Computed values

Calculations on a (10-10)-oriented anti-NiAs-type niobium nitride surface (5.2 Å film) with BLYP yield a density of states within about 0.2 eV of the Fermi level of 0.770 states/eV per atom.
Calculations on a (001) film of Fe2Ni3 (about 13 Å thick ({110} on the underlying cubic axes)) with AM05 yield a density of states within about 0.2 eV of the Fermi level of 0.999 states/eV per atom, a spin polarisation near the Fermi level of -67.26 % and a largest spin moment on one atom of 2.741 μB.
Calculations on TiSnS4 (P2/m) with RPBE yield a density of states within about 0.2 eV of the Fermi level of 0.154 states/eV per atom.
Calculations on orthorhombic TaMo (Cmmm, #65) with WC yield a density of states within about 0.2 eV of the Fermi level of 0.662 states/eV per atom and a mean Fermi velocity of 6.978 10⁵ m/s.
Calculations on the (110) surface of Cu (Fm-3m) (7.5 Å film) with LDA (remark: doubtful) yield a density of states within about 0.2 eV of the Fermi level of 0.291 states/eV per atom.
With PBEsol, we obtain for a (110)-oriented tetragonal MnFeNi2 surface (P4/mmm, #123) (7.4 Å film) a density of states within about 0.2 eV of the Fermi level of 0.861 states/eV per atom, a spin polarisation near the Fermi level of -50.83 % and a largest spin moment on one atom of 4.082 μB.
Calculations on a (010)-oriented hexagonal TiMoSi2 surface (P-6m2, #187) (4.4 Å film) with LDA yield a density of states within about 0.2 eV of the Fermi level of 0.900 states/eV per atom.
Calculations on a (001)-oriented orthorhombic SnGe surface (Pmma, #51) (12.3 Å film, hydrogen-capped) with PBEsol (remark: doubtful) yield a density of states within about 0.2 eV of the Fermi level of 0.047 states/eV per atom.
With PBE, we obtain for a (001)-oriented film of Cu3Al2 (about 8 Å thick ({210} on the underlying cubic axes)) a density of states within about 0.2 eV of the Fermi level of 0.340 states/eV per atom.
With LDA, we obtain for a 2D sheet of 1T-titanium diselenide (P-3m1, #164) (3 layers) a density of states within about 0.2 eV of the Fermi level of 0.310 states/eV per atom.
Calculations on a 2D sheet of trigonal Ge2P2Te (P-3m1, #164) (3 layers) with PBEsol yield a density of states within about 0.2 eV of the Fermi level of 0.395 states/eV per atom.
Calculations on hexagonal La3Y (P6_3/mmc, #194) with optB86b-vdW yield a density of states within about 0.2 eV of the Fermi level of 1.825 states/eV per atom.
Calculations on a (0001)-oriented dhcp palladium surface (6.8 Å film) with PBE yield a density of states within about 0.2 eV of the Fermi level of 2.490 states/eV per atom.
With PBEsol, we obtain for a (010)-oriented film of TiAl2 (about 12 Å thick) a density of states within about 0.2 eV of the Fermi level of 0.475 states/eV per atom.
With PBEsol, we obtain for the (11-20) surface of CoAg (P-6m2) (8.0 Å film) a density of states within about 0.2 eV of the Fermi level of 1.064 states/eV per atom, a spin polarisation near the Fermi level of -67.49 % and a largest spin moment on one atom of 1.776 μB.
Calculations on a (101)-oriented CsCl-type nickel monoaluminide surface (12.2 Å film) with PBE yield a density of states within about 0.2 eV of the Fermi level of 0.446 states/eV per atom.